r²SCAN+rVV10 run on otherwise clean Si(001)-2×1, reaction Si2H5* → SiH2* + SiH3* (decomposition of an adsorbed fragment; the group's SiH3 moves to a surface Si atom that is three or more bonds from its site, and its Si atom bonds to a surface Si atom that is two bonds from its site) at the two atoms of one dimer (Si-Si2H5 and Si-H), 2.36 nm² cell (remark: other bonds change too) finished: E_ZPE(TS) − E_ZPE(initial state) = -0.03 eV
r2SCAN run on HfZrO4 in Pc, No. 7, vacancy–C complex (Vac_O–C_O), orthorhombic (polar), alternately stacked (001) planes of Hf and Zr, defect charge +2, first site: O–Hf 2.04–2.14 Å (×2) and O–Zr 2.17 Å (×1), second site: O–Zr 2.03–2.16 Å (×2) and O–Hf 2.13 Å (×1) (remark: such values missed their lab check) finished: initial-state shift in O 1s core-electron binding energy (ΔCEBE) from its perfect-crystal value, for a single atom 3.4 Å from the defect center = 0.29 eV, initial-state shift in O 1s core-electron binding energy (ΔCEBE) from its perfect-crystal value, for a single atom 3.6 Å from the defect center = 0.38 eV, initial-state shift in O 1s core-electron binding energy (ΔCEBE) from its perfect-crystal value, for a single atom 4.1 Å from the defect center = 0.48 eV, initial-state shift in O 1s core-electron binding energy (ΔCEBE) from its perfect-crystal value, for a single atom 4.2 Å from the defect center = 0.29 eV, initial-state shift in O 1s core-electron binding energy (ΔCEBE) from its perfect-crystal value, for a single atom 5.3 Å from the defect center = 0.45 eV, initial-state shift in O 1s core-electron binding energy (ΔCEBE) from its perfect-crystal value, for a single atom 5.8 Å from the defect center = 0.54 eV
HSE06 run on zinc-blende GaAs in F-43m, N on As's site next to a vacancy of Ga, charge -1, spin 1, about Cs symmetry, nucleus: As with 3 Ga at 2.44 to 2.46 Å, with the most spin, mean of 2 alike (remark: the isotropic part lacks core polarization; in a test radical the isotropic part was over 25% off the all-electron value) finished: isotropic part of the ⁷⁵As hyperfine interaction = 200 MHz, ⁷⁵As dipolar hyperfine coupling A_dip (A∥ = A_iso + 2A_dip) = 74.5 MHz
HSE06 on r²SCAN+rVV10 geometries run on t-phase HfO2 (space group P42/nmc), in-plane cell vectors of the polar phase's (011) plane scaled by 0% biaxial strain, own orientation of lowest energy (remark: the same calculation in r2SCAN+rVV10 missed its lab check) finished: relative energy (polar Pca2_1 film = 0) = 79.5 meV per formula unit
ωB97M-V/SMD//B3LYP-D4 with no outer waters run on C5H6N(1+) (solvent: water), singlet; ligand, in any protonation state: pyridine finished: net atomic charge of the most negative donor atom from IAO population analysis = -0.25 e, most positive H atomic charge (IAO) = 0.392 e
transition-state theory on rev-vdW-DF2//r²SCAN+rVV10 run on otherwise H-covered AlN(0001), reaction GaH(g) + NH2* → NH(GaH2)* (insertion in a surface bond) at a surface Al atom, H on three top atoms in four, a neighbouring Al bears H, 1.00 nm² cell (remark: not checked against measurements; a lower path may exist; the surface rearranged as it relaxed) finished: log10 of the rate in s⁻¹ per unoccupied site for gas-phase reactant at 1 Torr crossing the barrier at 1100 °C = 1.6, log10 of the rate in s⁻¹ per unoccupied site for gas-phase reactant at 1 Torr crossing the barrier at 1350 °C = 1.9, log10 of the rate in s⁻¹ per unoccupied site for gas-phase reactant at 1 Torr crossing the barrier at 1600 °C = 2.1, log10 k (s⁻¹) for barrier crossing from the adsorbed state, 1100 °C = 3.9, log10 k (s⁻¹) for barrier crossing from the adsorbed state, 1350 °C = 5.4, log10 k (s⁻¹) for barrier crossing from the adsorbed state, 1600 °C = 6.5
transition-state theory on r²SCAN+rVV10 run on Ru (0001), bare, reaction HfCp(NMe2)3 → C11H22HfN3* + H* (by C-H scission; HfCp(NMe2)3 = (cyclopentadienyl)tris(dimethylamido)hafnium) at a full inhibitor layer of trimethylamine (bound by NMe3 → C3H8N* + ½ H2; 3.2 per nm²), less one molecule per cell,, cell footprint 1.57 nm², gas pressure set to 10 Pa (remark: not checked against measurements; assumes that the H is carried off; with estimated vibrations) finished: lg(r_net / s⁻¹) per site, competing pathways excluded, T = 150 °C = 1.3, lg(r_net / s⁻¹) per site, competing pathways excluded, T = 250 °C = -0.3, lg(r_net / s⁻¹) per site, competing pathways excluded, T = 350 °C = -1.3
PBEsol run on OH-terminated α-cristobalite SiO2(101) with 4.9 single Si-OH groups per nm², band of the bend of OH bonded to Hf (mixed with the torsion of OH bonded to Si; Hf-O stretch of OH bonded to Hf; one mode per cell) at the reacting site after the step Hf-O-H* + ZrCl4 → Hf-O-ZrCl3* + HCl (earlier: HfCl4 binds at O-H and loses Cl as HCl, then H2O replaces the grafted group's Cl with OH, releasing HCl (three times)), cell area 1.6 nm² (remark: not checked against measurements; the product may have lower forms) finished: IIR per cell (E ⊥ surface) = 8.6 km/mol
TASK on r²SCAN geometries run on P-site-doped InP (F-43m) with 7.3×10²⁰ Ge atoms per cm³ (3.7% of that sublattice), neutral dopants in a periodic supercell, lattice constants fixed at the undoped r2SCAN+rVV10 values, without SOC (remark: the same calculation in HSE06 missed its lab check) finished: calculated change in Eg with doping (host-like valence edge to host-like conduction edge) = -0.198 eV
RPBE//rev-vdW-DF2 run on transfer of one chlorine atom from adsorbed MoNCl4 to the Mo/N-terminated β-Mo2N(001) surface to leave adsorbed MoNCl3 finished: reaction barrier measured from the adsorbed reactant = 1.19 eV
ωB97M-V//ωB97X-D3(BJ) run on the gas-phase dissociation SF2Br⁺ → SF2⁺ + Br (remark: not checked against measurements) finished: dissociation energy at 0 K = 2.45 eV
r2SCAN run on amorphous InGaZnO4 (cooled at 3 K/ps), O atom (of a hydroxyl; neighbours Zn at 2.01 Å (which has 4 O), Zn at 2.03 Å (4 O), In at 2.19 Å (6 O); H at 1.004 Å; 1.0 Å from the defect) at interstitial H (charge +1; as a hydroxyl; nearest metals Zn at 2.4 Å, Zn at 2.4 Å, In at 2.6 Å, Zn at 2.7 Å and In at 2.9 Å) (remark: such values missed their lab check; a learned potential made the glass) finished: ¹⁷O NMR quadrupolar coupling parameter C_Q = -4.14 MHz, quadrupolar asymmetry = 0.57